crystal & symmetry & theory & remark & result \\
\hline
I4/mmm NbGa3(001) on P4/nmm LaSF(001) & - & r2SCAN+rVV10 & - & shortest interfacial contact distance 2.64 Å; interface dipole barrier -0.225 eV \\
Cmcm InPO$_4$(010) covered by P2$_1$/c HfO$_2$(10-1) & - & r2SCAN+rVV10 & - & work of interfacial separation 1.75 J/m^2; shortest interfacial contact distance 1.96 Å; interface dipole barrier -1.63 eV \\
Al$_{0.5}$Zn$_{0.5}$O$_{0.76}$N$_{0.33}$/GaN insulator-semiconductor interface & - & r2SCAN with hybrid band edges & a learned potential made the glass & valence band offset (VBO, barrier for holes) 0.00300 eV \\
junction between GaP$_{1-x}$Sb$_x$ (x = 0.625) and AlP, pseudomorphic on GaAs$_{0.98}$P$_{0.02}$(110) & - & HSE06 with spin–orbit coupling & - & ΔE$_c$ (second layer relative to the first layer) -0.141 eV; ΔE$_v$ (first layer relative to the second layer) 1.58 eV; calculated band gap E$_g$ of the first layer 0.612 eV; calculated band gap E$_g$ of the second layer 2.05 eV \\
I4$_1$/amd TiO$_2$(112) grown on Cmcm Ta$_3$N$_5$(110), fit 3 & - & r2SCAN+rVV10 with HSE06 band edges & - & ΔE$_v$ (film relative to the substrate) -1.73 eV; ΔE$_c$ (film relative to the substrate) -0.372 eV \\
P6$_3$mc CdS(10-10) grown on Cmcm BaZnOS(110) & - & r2SCAN+rVV10 with HSE06 band edges & - & ΔE$_v$ (film relative to the substrate) -0.756 eV; ΔE$_c$ (film relative to the substrate) -1.94 eV \\
Ge$_2$O$_6$Pb & #162 & QSGW & - & calculated electronic band gap 3.31 eV \\
Fm-3m ScB$_{12}$(110) covered by P4$_2$/mnm CrO$_2$(100) & - & r2SCAN+rVV10 & - & work of interfacial separation 4.22 J/m^2; shortest interfacial contact distance 1.36 Å; Φ(film) − Φ(substrate) 0.989 eV \\
Fm-3m SrCl2(111) on P63/mmc MoS2(0001), fit 2 & - & r2SCAN+rVV10 & - & work of interfacial separation 0.196 J/m^2; shortest interfacial contact distance 3.33 Å; interface dipole barrier -0.00464 eV \\
Fm-3m RbCl(100) on C2/c Y2SiO5(10-1) & - & r2SCAN+rVV10 & - & work of interfacial separation 0.798 J/m^2; shortest interfacial contact distance 2.66 Å; interface dipole barrier -2.18 eV \\
R-3c AlF$_3$(0001) grown on P6$_3$/mmc WS$_2$(0001) & - & r2SCAN+rVV10 with HSE06 band edges & - & ΔE$_v$ (film relative to the substrate) -7.97 eV; ΔE$_c$ (film relative to the substrate) 1.27 eV \\
N$_2$Nb$_3$ & #167 & r2SCAN+rVV10 & - & B$_0$ 293 GPa \\